Computed values

formula	space group	case	functional	volume [Å³ per atom]
AgHfZn4	P6/mmm	-	r2SCAN+D3(BJ)-ATM	15.7
Mg2CdHgZn2Te6	P2	ε_biax = -2.4% in the (001) plane	DFT-PBEsol	27.6
AuPO4	I-4	-	mBEEF	12.8
Hf3ZnAl3Si2	P-62m	-	DFT-PBEsol	16.2
WMo2S2Se4	Cm	+1.2% [010] uniaxial strain	rVV10	20.5
Ag2In2GeO6	C2/m	-	SCAN	14.6
full-Heusler TaFe2Al	Fm-3m	at 8 GPa	DFT (r2SCAN)	12.2
Cd2Pb2PSb3	C2	-	TM	33.1
LaAuGa6	P4/mmm	-	r2SCAN+SOC	19.6
Nb2AsP	Imm2	-	HISS	16.3
SiGe5	P63mc	-	GFN1-xTB (tight binding)	23.9
Ti3ReNi2	P4/mmm	+1.5% [100] uniaxial strain	r2SCAN+rVV10	13.9
Ba4CuAg7	Fmm2	-	DFT-PBEsol	27.7
RbKCa2Sb2	P4mm	-	PET-OMat-S (machine-learned potential)	40.7
In2GaAlP4	I-4	-	DFT (r2SCAN)	22.9
W4Ni3	P6/mmm	-	DFT (r2SCAN)	13.4
LiGaTe2 (lithium gallium ditelluride)	I4/mcm	-	PET-OMAD-S (machine-learned potential)	25.3
Ag3AuTeSe	R3	ε_biax = +0.8% in the (0001) plane	PET-MAD-S 1.6 (machine-learned potential)	24.5
CsLiPdO2	C2/m	-	HISS	18.3
PdAu2Zn2	R-3m	ε_biax = -1.5% in the (0001) plane	r2SCAN+D3(BJ)	15.0
MgSbS2Br	C2/m	-	hybrid DFT (HSE06)	23.9
Mg6HfO8	Fm-3m	-	hybrid DFT (HSE06)	10.5
Tl2O2FI	Pmm2	-	HSE06+D3(BJ)	19.3
MoRuP	P-62m	-	vdW-DF	14.4